{"compound": "β-MgMoO4", "space_group": "C2/m", "experiment": "formation enthalpy -329.9 kcal/mol (298 K)", "method": "PBEsol", "E_form [eV atom⁻¹]": -2.38}
{"compound": "trigonal Al3PdCo2Zr3", "space_group": "P31m, trigonal", "system": "neutral Zr vacancy, 27-atom host supercell", "method": "PBEsol", "average DOS within approximately ±0.4 eV of the Fermi level [states/eV per atom]": 0.715}
{"compound": "tetragonal Bi2Sr5O2", "space_group": "P4/mmm, tetragonal", "method": "PBEsol", "volume [Å^3/atom]": 28.2}
{"compound": "Sr2Pd4SnGe3", "space_group": "P-4m2", "method": "r²SCAN+SOC", "average DOS within approximately ±0.4 eV of the Fermi level [states/eV per atom]": 0.468}
{"compound": "rhombohedral InZnPS", "space_group": "R3m, rhombohedral", "system": "(11-20)-oriented surface, film 8.0 angstroms in thickness", "method": "LDA", "EA [eV]": 4.16}
{"compound": "CrNi3", "space_group": "P4/mmm", "system": "Pt substituting for Ni (next to 12 Ni), 1 in 27", "method": "LDA", "average DOS within approximately ±0.4 eV of the Fermi level [states/eV per atom]": 1.441}
{"compound": "tetragonal WTa2Si2", "space_group": "P4/mbm, tetragonal", "system": "(101)-oriented surface, film 12.4 angstroms in thickness", "method": "r2SCAN", "vacuum work function [eV]": 4.07}
{"compound": "Hf3SiO8", "space_group": "P-43m", "method": "r²SCANh", "calculated maximum gap around the Fermi energy [eV]": 5.684, "calculated HOMO-LUMO gap [eV]": 5.684}
{"compound": "monoclinic SnPb3S4", "space_group": "P21/m, monoclinic", "system": "(010)-oriented surface, film 8.3 angstroms in thickness", "method": "PET-MAD-S 1.6 (machine-learned potential)", "specific surface energy [J m⁻²]": 0.21}
{"compound": "orthorhombic GaPdMg", "space_group": "Pnma, orthorhombic", "system": "(100)-oriented surface, film 11.6 angstroms in thickness", "method": "r²SCAN+rVV10+SOC", "remark": "doubtful: it includes the strain energy of another functional's geometry", "specific surface energy [J m⁻²]": 1.38}
{"compound": "hexagonal Au2ScMgSi2", "space_group": "P-6m2, hexagonal", "system": "(11-20)-oriented surface, film 6.3 angstroms in thickness", "method": "TM", "vacuum work function [eV]": 4.25}
{"compound": "Mg6Ir2Rh", "system": "(0001) film, about 8 Å thick (on the ordered crystal's own axes), with Hg for the outermost Mg", "method": "r2SCAN", "vacuum work function [eV]": 4.16}
{"compound": "tetragonal Ni8Te", "space_group": "I4/mmm, tetragonal", "system": "(001)-oriented surface, film 3.6 angstroms in thickness", "method": "PBEsol+DMFT", "max. long-lived d moment (PM state) [μB]": 0.648, "highest instantaneous on-site magnetic moment of the d electrons [μB]": 1.030, "quasiparticle mass enhancement": 4.390}
{"compound": "purple plague (AuAl2)", "space_group": "Fm-3m", "system": "Ni substituting for Au, 1 in 8", "method": "PBEsol", "substitutional energy [eV]": 0.03}
{"compound": "Ir2Ni5Ga", "space_group": "Fmmm", "system": "Al substituting for Ga, 1 in 4", "method": "r²SCAN+SOC", "average DOS within approximately ±0.4 eV of the Fermi level [states/eV per atom]": 1.236}
{"compound": "orthorhombic Pt3PdGe2", "space_group": "Pmc21, orthorhombic", "system": "(010)-oriented surface, film 15.2 angstroms in thickness", "method": "PBEsol", "vacuum work function [eV]": 4.97}
{"compound": "monoclinic BiCu4Au8", "space_group": "C2/m, monoclinic", "system": "neutral Au vacancy (site 1 of 4), 26-atom simulation cell, with respect to the elemental phases", "method": "r2SCAN", "defect formation enthalpy ΔHf [eV]": 0.45}
{"compound": "trigonal WNbSe3Te", "space_group": "P3m1, trigonal", "system": "neutral Te vacancy (site 2 of 2), 48-atom host supercell", "method": "mTASK", "remark": "doubtful: the cells may differ in a second way, such as a distortion that only some of them made, so their differences needn't come from the stated change", "average DOS within approximately ±0.4 eV of the Fermi level [states/eV per atom]": 0.372}
{"compound": "rhombohedral ScI3", "space_group": "R-3, rhombohedral", "system": "free-standing 2D crystal, 1L nanosheet", "method": "HSE06+D3", "energy of cleavage [J m⁻²]": 0.13}
{"compound": "Mg2C3", "space_group": "Pnnm", "system": "(001) surface, 3.7 Å film", "method": "HSE06", "calculated minimum direct energy gap [eV]": 2.252}
{"compound": "trigonal RuV2", "space_group": "P-3m1, trigonal", "system": "neutral vanadium vacancy (next to 5 Ru and 9 V), supercell size: 36 atoms, chemical potential limit: V-rich", "method": "r2SCAN", "defect formation enthalpy ΔHf [eV]": 3.18}
{"compound": "monoclinic Pt3CaP", "space_group": "C2/m, monoclinic", "system": "neutral Ca vacancy, 30-atom simulation cell, with respect to the elemental phases", "method": "MS-PBEl", "remark": "doubtful: it includes the strain energy of another functional's geometry", "defect formation enthalpy ΔHf [eV]": 3.87}
{"compound": "tetragonal Al2AuBaGe", "space_group": "I4mm, tetragonal", "system": "Sb-for-Ge substitution, 1 out of 5", "method": "PBEsol", "average DOS within approximately ±0.4 eV of the Fermi level [states/eV per atom]": 0.325}
{"compound": "hexagonal GaHf2C", "space_group": "P63/mmc, hexagonal", "system": "Zn-for-Ga substitution, 1 out of 8", "method": "PBEsol", "substitutional energy [eV]": 1.01}
{"compound": "rhombohedral Zn2Co3Nb2", "space_group": "R-3m, rhombohedral", "method": "PBEsol", "B0 [GPa]": 168}
{"compound": "monoclinic AlBa2Te4", "space_group": "P21/m, monoclinic", "method": "r2SCAN", "remark": "doubtful: the k-points may have missed a band edge, or a crossing of bands", "average DOS within approximately ±0.4 eV of the Fermi level [states/eV per atom]": 0.033}
{"compound": "monoclinic CuYCaTe3", "space_group": "P21/m, monoclinic", "system": "(010)-oriented surface, film 6.3 angstroms in thickness", "method": "r²SCAN+rVV10+SOC", "EA [eV]": 3.81}
{"compound": "monoclinic Pt2TaZr3Ge4", "space_group": "Cm, monoclinic", "method": "HSE06", "average DOS within approximately ±0.4 eV of the Fermi level [states/eV per atom]": 0.389}
{"compound": "tetragonal Ni9Fe2As", "space_group": "P4/mmm, tetragonal", "system": "Sn-for-As substitution, 1 out of 4", "method": "PBEsol", "cell parameter a [Å]": 3.519, "lattice parameter c [Å]": 10.56, "mean dopant-site bond length (CN = 12) [Å]": 2.572, "change in average atomic volume [%]": 1.067}
{"compound": "orthorhombic GaIn3ScN5", "space_group": "Imm2, orthorhombic", "method": "HISS", "conduction-band effective mass [m_e]": 0.20}
{"compound": "Ge-III", "system": "Cr substitutional (site 1 of 2), 1 out of 48", "method": "r2SCAN", "substitutional energy [eV]": 1.83}
{"compound": "tetragonal CuHfSc2", "space_group": "P4/mmm, tetragonal", "method": "HSEsol+SOC", "average DOS within approximately ±0.2 eV of the Fermi level [states/eV per atom]": 0.760, "avg. Fermi velocity vF [10⁵ m/s]": 3.242}